Within r2SCAN+rVV10 shifted to the HSE06 gap, hydrodresserite (BaAl2(CO3)2(OH)4·3H2O) is found to have an absorption threshold for vertical transitions at α = 1 μm⁻¹ of 7.85 eV, a calculated blueshift of the absorption onset from the bandgap of 0.46 eV, an absorption threshold for vertical transitions at α = 10 μm⁻¹ of 8.34 eV, an α_dir(589 nm) of 0.00 per μm and an ideal solar cell efficiency for a 0.5 μm thick absorber with direct absorption only of 0.0 %.
Within r2SCAN shifted to the HSE06 gap, monoclinic CsAs3O8 [C2/c, No. 15] is found to have an absorption threshold for vertical transitions at α = 1 μm⁻¹ of 5.19 eV, a calculated blueshift of the absorption onset from the bandgap of 0.59 eV, an absorption threshold for vertical transitions at α = 10 μm⁻¹ of 5.92 eV, an α_dir(589 nm) of 0.00 per μm and an ideal solar cell efficiency for a 0.5 μm thick absorber with direct absorption only of 0.0 %.
CaHfF6 [Cmme] was studied in r2SCAN shifted to the HSE06 gap, where its absorption threshold for vertical transitions at α = 1 μm⁻¹ equals 9.69 eV, its calculated blueshift of the absorption onset from the bandgap equals 0.15 eV, its absorption threshold for vertical transitions at α = 10 μm⁻¹ equals 9.86 eV, its α_dir(589 nm) equals 0.00 per μm and its ideal solar cell efficiency for a 0.5 μm thick absorber with direct absorption only equals 0.0 %.
Within r2SCAN+rVV10 shifted to the HSE06 gap, PuHBrCl [R3m] is found to have an absorption threshold for vertical transitions at α = 1 μm⁻¹ of 3.24 eV, a calculated blueshift of the absorption onset from the bandgap of 0.04 eV, an absorption threshold for vertical transitions at α = 10 μm⁻¹ of 3.31 eV, an α_dir(589 nm) of 0.00 per μm and an ideal solar cell efficiency for a 0.5 μm thick absorber with direct absorption only of 2.3 %.